Calculated properties

1. N-terminated rock-salt TaN(111) barrier layer of 7 atomic planes between bcc Mo(110) leads, stack listed bottom to top, 6:5:6 surface unit cells, maximum strain 0.9%, twist between close-packed rows of successive crystals 19° then 19°: RPBE (remark: the same calculation in r2SCAN missed its lab check; an idealized interface) work of adhesion W$_{ad}$ between the bottom Mo layer and the TaN 1.82 J/m^2
2. (111) surface of germanium with one F atop every top-layer Ge atom, etch step (*Ge)GeF3 + Br2(g) → *GeBr + GeBrF3(g) (Br2 breaking the last Ge-Ge back bond; once the site has reacted with 2 F2), surface unit cell of 1.25 nm²: ωB97M-V//r²SCAN+rVV10 (remark: not checked against measurements; an adsorbed atom starts beneath the surface) adsorption energy of the reactant in the initial state, negative when bound -0.35 eV, reaction energy from the separated reactants to the separated products -1.69 eV
3. ZrO$_{2}$ (polar orthorhombic, No. 29) doped with Sr and W on 6.25% and 6.25% of the cation sites respectively, mechanically free, single SQS configuration Zr$_{28}$Sr$_{2}$W$_{2}$O$_{64}$, uniform polarization flip, spacer layers turn polar and polar layers turn into spacers: DFT-PBEsol (remark: the same calculation in r2SCAN+rVV10 missed its lab check; real films switch at far lower fields) theoretical intrinsic coercivity from the steepest slope of the polarization-reversal path, forward 5.2 MV/cm, homogeneous-switching coercive field from the path's steepest slope, backward 8.0 MV/cm
4. an antiparallel bilayer of CdI2-type ZnBr2 on HfSe2 in AbC CbA stacking, sites lettered from the bottom, anions in capitals, strained to a common lattice: HSE06-D3(BJ) on r²SCAN+rVV10 geometries (remark: not checked against measurements; sensitive to the layer spacing, which this method didn't relax) relative energy ΔE (reference: AbC AcB stacking) 92.87 meV per unit cell
5. interstitial F at the Σ5 (310)[001] symmetric tilt grain boundary in θ-CuAl2, 1.1 solute atoms per nm²: r²SCAN + Landauer transport (remark: this method missed its lab check on pure metals' clean boundaries; may include another fault beside the boundary; may not be converged) additional specific resistance due to the solute 0.122 fΩ m², specific resistance 0.625 fΩ m², electron reflection coefficient R (mean) 36.6 %, Landauer conductance per unit area 0.5867 ×10¹⁵ S/m²
6. monoclinic ZrO$_{2}$ (space group P2$_{1}$/c), pair made of Mg incorporated on the Zr sublattice and a vacancy on the O sublattice, charge -1, spin 1/2, on the O site with 3 Zr at a mean 2.09 Å, about C1 symmetry, nucleus: Zr with 6 O at 2.05 to 2.26 Å, 3.43 Å from the atom with the most spin: DD-PBE0 on HSE06 geometries (remark: hardly checked against measurements for such a metal; the orbital term is left out, and may be large; the isotropic part lacks core polarization) anisotropic component (A∥ − A$_{iso}$)/2 of the ⁹¹Zr hyperfine tensor -11.9 MHz
7. argutite (GeO$_{2}$), Cd incorporated on the Ge sublattice, N↑ − N↓ equivalent to 1 μB at q = -1 and 0 μB at q = -2: DFT-r2SCAN (remark: such energies were too low in their lab check) classical (Franck-Condon) emission energy for radiative electron capture at charge -1 0.90 eV, vertical excitation energy from the defect level to the CBM, initial charge state -2 2.23 eV, vertical PL energy, valence band hole captured by the defect at q = -2 0.27 eV, vertical optical transition energy for hole ionization at q = -1 1.61 eV
8. amorphous In-Ga oxide (In:Ga = 1:2), O atom (bonded to 2 Ga at 1.80 to 1.99 Å), defect-free, quenched sample 5: LAK on r²SCAN geometries (remark: such values missed their lab check; a learned potential made the glass) ¹⁷O quadrupolar coupling constant C_Q 5.38 MHz
9. α-AlF$_{3}$(01-12) decorated with a single added AlF$_{3}$ unit, reaction Al* + F* + CF3COOH(g) → Al(CF3COO)* + HF(g) at the added Al atom (originally bonded to 5 F), surface unit cell of 1.92 nm²: ωB97M-V//r²SCAN+rVV10 (remark: not checked against measurements; a state may be metastable) ΔE$_{rxn}$ for the ligand-uptake step -0.23 eV
10. Si• with Ge, O and Si back bonds near the interface of HfO$_{2}$/SiO$_{2}$ on Si$_{0.5}$Ge$_{0.5}$(001) coherently strained to Si, 0.7 Å into the Si0.5Ge0.5 from interface 1, the upper (001) face of Si0.5Ge0.5 against SiO2, total charge 0, reaction: Si• + NH3 → Si-NH2 + H: LC-ωPBE (remark: one path at one site in one model; the molecule starts bonded to another atom; the released atom ends up bonded, not free; more than one step, with one saddle converged; not checked against measurements) forward barrier height 3.05 eV
11. free-standing wurtzite (P6_3mc) GaN(0001) slab with 6 cation layers, 2 each of F⁻ and H⁺ adsorbed on the positive and negative surfaces, respectively, per 2×2 cell of 35 Å²: r²SCAN+rVV10 (remark: not checked against measurements; unsure, as the film's gap is nearly or fully closed in r2SCAN+rVV10; sensitive to the arrangement of H) difference in vacuum energy level, positively poled face minus negatively poled face -0.89 eV
12. intralayer B interstitial in free-standing monolayer 1T-PtSe$_{2}$: DFT-HSE06 favored charge state with the Fermi energy at the gap centre 0.00 e, q$_{max}$ (stable charge states) 1 e, minimum stable charge state -1 e
13. WSe$_{2}$, Se knock-on, 2H stacking, CN = 3 (W), 150-atom cell, 0 K, cell parameters from r2SCAN+rVV10, launched about 3° from a bond line but away from the bonded atom, 98° off the nearest bond, 133° to c, miss distance 2.3 Å from the Se atom 3.0 Å in front, one MD trajectory, 10.9 eV PKA: r²SCAN molecular dynamics recoil atom kinetic energy after 695.54 fs 0.06 eV, recoil atom kinetic energy after 1040.54 fs 0.06 eV
14. clean monoclinic HfO$_{2}$(-111) surface, one impact of a neutral 50 eV Ar atom, off-normal angle 55°, line of incidence missing O at 0.6 Å below the top by 1.49 Å and Hf at 0.9 Å below the top by 0.70 Å, substrate at 0 K, z measured downward from the highest host atom, z < 0 above: r²SCAN molecular dynamics (remark: one trajectory, not a mean) kinetic energy (KE) of the bombarding particle after 105.8 fs 16.96 eV
15. gaseous HfCl(NH2), name: amidochlorohafnium: binary-encounter-Bethe (BEB) theory on G0W0 levels//ωB97X-D3(BJ) (remark: not checked against measurements; the spin-orbit correction may lower a closed shell slightly too much) total EI cross section (8 eV) 0.404 Å², total EI cross section (10 eV) 1.25 Å², total EI cross section (12 eV) 2.12 Å², total EI cross section (15 eV) 4.06 Å², total EI cross section (20 eV) 6.79 Å², total EI cross section (30 eV) 9.92 Å²
16. Si, pair made of Au at a substitutional site and Ga at a substitutional site, charge 0, spin 1, about C3v symmetry, nucleus: Si with 3 Si at 2.34 to 2.36 Å and 1 Au at 2.42 Å, 2.42 Å from the atom with the most spin, mean of 3 alike: r²SCAN on HSE06 geometries (remark: the ground state is unsure; the isotropic part lacks core polarization) ²⁹Si isotropic hyperfine coupling constant -43.1 MHz, ²⁹Si anisotropic hyperfine parameter b (with A∥ = a + 2b) -14.2 MHz
17. CdTe, tellurium divacancy, in the q = 0 charge state: DFT-r2SCAN Te Bader charge averaged over 2 atoms located 5.1 Å from the center of the defect -0.60 e, Te Bader charge averaged over 2 atoms located 5.4 Å from the center of the defect -0.60 e, Bader atomic charge at a single Cd site (distance to defect centre: 5.6 Å) 0.57 e, Bader atomic charge at a single Te site (distance to defect centre: 6.4 Å) -0.60 e, Te Bader charge averaged over 2 atoms located 6.8 Å from the center of the defect -0.61 e
18. tetragonal α-cristobalite SiO$_{2}$(101) with 4.9 singly hydroxylated Si per nm², one impact of a neutral 50 eV Ar atom, incident along the normal, aimed at a point 0.1 Å from the highest Si atom, on a line that passes 0.87 Å from O at the top and 1.68 Å from H 0.1 Å above the top, slab at 0 K, depths below the host's highest atom, negative above it: r²SCAN molecular dynamics (remark: one trajectory, not a mean) lattice kinetic energy of the slab at time 0.8 fs 0.00 eV, lattice kinetic energy of the slab at time 5 fs 0.00 eV, lattice kinetic energy of the slab at time 9.2 fs 0.03 eV, lattice kinetic energy of the slab at time 13.4 fs 1.24 eV, lattice kinetic energy of the slab at time 19 fs 12.55 eV, lattice kinetic energy of the slab at time 25.6 fs 20.41 eV
19. a Si dangling bond (backed by three Si) with added H near the interface of SiO2 on Si0.75Ge0.25(001) strained to Si, 0.8 Å into the Si0.75Ge0.25 from interface 2: DFT-HSE06 (remark: one site in one model; shallow levels aren't counted; a lower structure may be missing) defect charge q stable over the whole Si$_{0.75}$Ge$_{0.25}$ bandgap 0.00 e
20. zinc-blende GaSb (space group F-43m), Sb on Ga's site, net spin 1 μB at charge +1 and 0 μB at charge 0: HSE06 + one-dimensional multiphonon theory (remark: such values missed their lab check badly, and real capture can be far faster) direct multiphonon-emission cross section for conduction-band electron capture at room temperature, q = +1 3.3e-14 cm², direct multiphonon-emission cross section for conduction-band electron capture at 150 K, q = +1 5.5e-14 cm², direct multiphonon-emission cross section for conduction-band electron capture at 450 K, q = +1 2.3e-14 cm², electron capture coefficient C$_{n}$ at room temperature by direct multiphonon capture, initial charge state +1 2.1e-06 cm³/s, E$_{σ}$ for electron capture near 300 K, initial charge state q = +1 -0.02 eV
21. clean InP(110), band of the symmetric N-C stretch of CH3 bonded to N (one mode per cell) at the reacting site after the step SiMe3(NMe2) → SiMe3* + NMe2*, 1.5 nm² supercell: r²SCAN+rVV10 (remark: the product may have lower forms) mean length of the bonds involved in the stretch 1.445 Å, longitudinal Cartesian force constant between the bonded atoms 20.9 eV/Å²
22. reaction Ir(MeCp)(cod)* → Ir(cyclo[CCH2CH2CHCHCH2CH2CH])(MeCp)* + H* on Ir(111) precovered with 3.7 N per nm², 1.61 nm² cell, cod: 1,5-cyclooctadiene: optB88-vdW//rev-vdW-DF2 (remark: the same calculation in rev-vdW-DF2 missed its lab check on clean surfaces' barriers) E$_{a}$ from the adsorbed reactant 0.72 eV
23. pristine rutile TiO$_{2}$(110), C atom (in C2H3O2; bonded to 2 O and C) of reacted acetic acid (split into C2H3O2 (on Ti) and H (on O)), surface coverage 0.87 nm⁻²: PBEsol ΔSCF on r²SCAN+rVV10 geometries (remark: other products may be lower; less sure, as electrons probably drifted into a level that the hole pulls down) C 1s core-level binding energy (CLBE, from the surface's pre-adsorption vacuum level, aligned to one measured peak) 294.37 eV
24. sodium-doped CdTe (F-43m) with a dopant concentration of 4.5×10²⁰ atoms/cm³ (3.12% of the cadmium replaced), periodically repeated neutral impurity, at the pure host's r2SCAN+rVV10 lattice constants, SOC not included: HSE06 on r²SCAN geometries (remark: this method missed its lab check) energy upshift ΔE of the fundamental absorption edge 0.295 eV, optical effective mass of the valence-band holes 0.621 mₑ, unscreened plasma frequency 1.00 eV